| Compound | Symmetry | System | Theory | Remark | Result |
|---|---|---|---|---|---|
| solid Hf(C17H33N2Si2)(Me) (C17H33N2Si2 has SMILES CC(C)(C)[N-][Si](C)(C)c1cc[c-]([Si](C)(C)[N-]C(C)(C)C)c1) | - | molecular crystal, space group P21/c, 4 formula units per primitive cell, hypothetical packing copied from the Zr analogue | rev-vdW-DF2 | - | Hf-N bond length (avg.) 2.098 Å; Hf-C bond length (avg.) 2.418 Å; intermolecular d_min(C···C) 3.08 Å; shortest non-bonded C...H distance between molecules 2.72 Å; intermolecular d_min(H···H) 2.22 Å |
| antipolar HfO2 (orthorhombic, Pbca, No. 61) with cation-site occupancies of 6.25% Al and 3.12% Ti and a compensating O-site vacancy fraction of 1.56% | - | stress-free, Hf29Al2TiO63 SQS supercell, one configuration | r2SCAN+rVV10 | - | average QTAIM atomic charge of Al 2.60 e; average QTAIM atomic charge of Hf 2.73 e; average QTAIM atomic charge of Ti 2.31 e; average QTAIM atomic charge of O -1.37 e |
| gaseous SO2Br | - | name: bromodioxosulfur | binary-encounter-Bethe (BEB) theory on Hartree-Fock orbitals with an ωB97M-V threshold | not checked against measurements | peak total electron-impact ionisation cross-section 8.31 Å²; incident electron energy at maximum ionization cross section 84 eV |
| CuAl | C2/m, no. 12 | Cu self-interstitial, β = 125° | RPBE | the same calculation in r2SCAN missed its lab check on diffusion in compounds; the path runs obliquely to this direction | migration energy along a 1.32 eV; activation energy for diffusion along a (formation + migration), stoichiometric crystal at 300 °C 1.79 eV; activation energy for migration along [001] 1.32 eV; Q∥c (formation plus migration), stoichiometric crystal at 300 °C 1.79 eV |
| I-doped Ta(110) (one substitutional I in the topmost layer) | - | I displaced from the lattice site after relaxation | RPBE on rescaled rev-vdW-DF2 geometries | the same calculation in rev-vdW-DF2 missed its lab check on pure metals | substitution energy ΔE_sub (I source: HI gas minus 0.5 H2, Ta sink: solid Ta) -1.19 eV; E_seg (vs. equivalent site 4.6 Å deep, negative when this site is preferred) -3.62 eV |
| amorphous In-Zn-O with In:Zn = 1:5 | - | Zn atom (bonded to 4 O; 3.45 Å from the defect) at interstitial H (charge +1; as a hydroxyl; nearest metals Zn at 2.5 Å, Zn at 2.5 Å, Zn at 2.6 Å, Zn at 2.7 Å and Zn at 2.8 Å) | HSE06 on r2SCAN geometries | such values missed their lab check; a learned potential made the glass; includes a lasting rearrangement of the glass | ⁶⁷Zn NMR quadrupolar coupling parameter C_Q -13.8 MHz |
| Mg in place of one Rh atom 1.8 Å below the Rh(100) surface | - | - | r2SCAN+rVV10 on rescaled rev-vdW-DF2 geometries | the same calculation in rev-vdW-DF2 missed its lab check on pure metals | energy to replace one rhodium atom with magnesium using the elemental solids as reservoirs -0.83 eV; E_seg (vs. equivalent site 3.7 Å deep, negative when this site is preferred) -0.21 eV |
| bare Cu(111) | - | reaction F* + H* → HF (ligand's removal by adsorbed hydrogen; following HF → F* + H*), 0.88 nm² cell | r2SCAN+rVV10 | not checked against measurements | barrier height 1.32 eV; reverse barrier height with respect to the products in their adsorbed state 0.78 eV |
| the gas-phase dissociative electron attachment e⁻ + ZnEt(SiMe3) → ZnEt + SiMe3⁻ | - | - | PBE0-D3(BJ)//ωB97X-D3(BJ) | not checked against measurements | thermochemical threshold Eth(0 K) 1.99 eV |
| the gas-phase dissociative ionization e⁻ + IrS → Ir + S⁺ + 2 e⁻ | - | - | B2GP-PLYP-D3(BJ)//ωB97X-D3(BJ) | not checked against measurements; includes a large, rough spin-orbit shift | thermochemical threshold Eth(0 K) 14.60 eV |
| the Σ9 (111)/(-1-15)[1-10] asymmetric tilt grain boundary in bcc Nb | - | - | r2SCAN | not checked against measurements | perfect-crystal cleavage energy for the planes of the boundary 5.07 J m⁻² |
| Ti + Ni system (two neutral atoms in free space) | - | lowest-lying state found, central collision (b = 0), energy in the centre-of-mass frame | scalar-relativistic ωB97M-V | not checked against measurements | distance of closest approach r0 at E = 1000 eV 0.512 Å; distance of closest approach r0 at E = 3000 eV 0.3493 Å |
| baddeleyite-type HfO2 | - | La dopant on a Hf site | HSE06 | not checked against measurements | highest stable defect charge state 1 e; lower limit of the stable charge states -1 e |
| hydroxylated β-Ga2O3(010), with 5.8 terminal OH and 5.8 bridging OH per nm² | - | reaction O-GaMe2* + O → O-GaMe(CH2)* + OH (hydrogen abstraction by a radical; following O-H* + GaMe3 → O-GaMe2* + CH4; the grafted Ga is bonded to one O and one OH of the surface), 1.37 nm² cell | r2SCAN+rVV10 | - | d(O–H) at the TS (bond formed) 1.35 Å; d(C–H) at the TS (bond cleaved) 1.23 Å; lower bound on the imaginary frequency of the transition state 561 cm⁻¹ |
| O vacancy with 2 N in place of 2 O beside it near the interface of amorphous HfO2 on amorphous InGa3Zn2O8 | - | 0.2 Å into the a-HfO2 from interface 1 | TASK | one site in one model; the glass itself may hold the carrier; includes a wider rearrangement of the stack; the defect moves or rebonds away from this site; a nearby site is lower; a lower state of another sort isn't counted; the same calculation in HSE06 missed its lab check | thermodynamic transition level ε(+4/+3) relative to the valence band maximum of amorphous InGa3Zn2O8 0.67 eV |
| SiH2I2 + CH3OH → SiHI2OCH3 + H2 (gas-phase protonolysis) | - | - | transition-state theory with Eckart tunneling on CCSD(T)//ωB97X-D3(BJ) | the same calculation in ωB97M-V missed its lab check on rates; its basis overbinds saddles with such heavy atoms, so the barrier is probably too low | log10 rate constant (cm3 molecule-1 s-1, 100 °C, high-P limit) -30.7; log10 rate constant (cm3 molecule-1 s-1, 200 °C, high-P limit) -27.4; log10 rate constant (cm3 molecule-1 s-1, 300 °C, high-P limit) -25.1; log10 rate constant (cm3 molecule-1 s-1, 400 °C, high-P limit) -23.5 |
| gaseous Ru(dmbd)(CO)⁺ | - | doublet, cation of: carbonyl(2,3-dimethylbutadiene)ruthenium | ωB97X-D3(BJ) | - | min. Ru-C distance (centre to ligand) 1.962 Å; maximum Ru–C distance (central atom to ligand) 2.242 Å; C-Ru-dmbd angle 132 degrees |
| amorphous SiO2 with a surface Si-CH3 density of 4.1 nm⁻² | - | surface C atom (bonded to 3 H and Si; 0.7 Å below the surface's top heavy atom; one of 6 alike) | PBEsol ΔSCF on r2SCAN+rVV10 geometries | its lab check passed, but had no case like this; one small patch, and a learned potential made the glass | C 1s XPS binding energy on the vacuum scale with single-line experimental calibration 289.33 eV |
| O(2×1)/Mo(110) with threefold-hollow adsorption at θ_O = 0.5 | - | Sn atom (bonded to 4 N, and to 2 O of the surface) of intact adsorbed Sn(NMe2)4, coverage = 0.89/nm2 | r2SCAN ΔSCF on r2SCAN+rVV10 geometries | its lab check passed, but had no case like this; its calibration, in a metal, may not carry over | BE(Sn 3d5/2) relative to the Fermi edge with single-line experimental calibration 486.20 eV |
| an isolated pair of neutral Si and Cd atoms | - | lowest electronic state found, head-on collision, by centre-of-mass energy | scalar-relativistic MP2 | not checked against measurements | distance of closest approach r0 at E = 1 eV 1.961 Å; distance of closest approach r0 at E = 3 eV 1.803 Å; distance of closest approach r0 at E = 10 eV 1.555 Å; distance of closest approach r0 at E = 30 eV 1.290 Å; distance of closest approach r0 at E = 100 eV 1.014 Å; distance of closest approach r0 at E = 300 eV 0.786 Å |
| amorphous Si3N4 surface with 4.3 F/nm² and 4.3 NH/nm² | - | etch step (*N)2SiF2 + HCl(g) → (*N)SiClF2 + *NH (HCl breaking the Si-N back bond; once the site has reacted with 1 HF), at the Si atom initially bonded to two F (1.58, 1.58 Å) and two N (1.72, 1.74 Å), 1.72 Å bond cleaved, 1.16 nm² surface cell | r2SCAN+rVV10 | one patch of a glass that a learned potential made; one site of one small amorphous model; the surface is metastable, as it has a lower form | zero-point vibrational energy (ZPVE) correction to the barrier height from the adsorbed state 0.03 eV; change in zero-point energy from the separated reactants to the transition state 0.08 eV; zero-point vibrational energy (ZPVE) correction to the pre-reaction adsorption energy 0.05 eV |
| aqueous [Ta(C7H3NO4)(OH)3(H2O)] | - | pentagonal bipyramidal, singlet, ligand bound by 2 carboxyl O and 1 ring N; ligand, in any protonation state: dipicolinate | B3LYP-D4/C-PCM with no outer waters | - | O–H bond length for the most positively charged H 0.972 Å; ZPVE 422.1 kJ/mol; coordination number of Ta 7 |
| TiSi2(001) (Strukturbericht C54, clean surface) | - | In atom (bonded to 3 C, and to 2 Si of the surface) of intact adsorbed InMe3, coverage = 0.64/nm2 | r2SCAN on r2SCAN+rVV10 geometries | the thin slab distorts; the surface is metastable, as it has a lower form; at best metastable, as a reacted form is lower | atoms-in-molecules (AIM) charge on In in the ground state 0.97 e; Bader atomic charge q(In) in the core-hole final state, hole charge counted 1.09 e; Bader electrons gained by the adsorbate upon core-hole creation (overestimates the charge transfer) 0.76 |
| P2O5-SiO2 glass with an atomic ratio Si:P of 8:1 (model composition Si32P4O74) | - | one triplet O2 molecule, at the bottleneck in one periodic cell, closest contact 2.49 Å between O of the gas and O of the glass, opening centred 2.11 Å from the nearest atom of the undisturbed structure | r2SCAN+rVV10 | the glass is a bond-switching model; the search can miss sites where the gas takes an electron or reacts | hop length 7.5 Å; net displacement of the most displaced host atom in the barrier-crossing event 0.0 Å; ETS − E(shallower site) for that single hop at coarser settings 0.86 eV; single-hop migration barrier from the deeper site (coarser settings) 0.87 eV |